Simulation summary

Formula & Case & Method & Remark & Shortest Zr-O bond distance [Å] & Longest Zr-O bond distance [Å] & Bonded Zr–H distance [Å] & Surface–adsorbate Zr–N bond length [Å] \\
\hline
pristine monoclinic ZrO$_2$($\bar{1}$11) & surface Zr atom (bonded to 6 O and H, and to N of the adsorbate; 1.3 Å below the adsorbate-free surface's top heavy atom) beside the adsorbed product of the step SiMe3(NMe2) → SiMe3* + NMe2*, surface coverage 0.75 nm⁻² & r2SCAN+rVV10 & the product may have lower forms & 2.08 & 2.27 & 2.34 & 2.28 \\